Computed values

MgZn$_{3}$Se$_{4}$ (P-43m), Si$_\text{Se}$, ordered alloy by HSE06 => d$_{min}$(Si–Zn), q = -1 2.34 Å, off-center displacement of Si (charge state -1) 0.15 Å, d$_{min}$(Si–Zn), q = -2 2.30 Å, off-center displacement of Si (charge state -2) 0.07 Å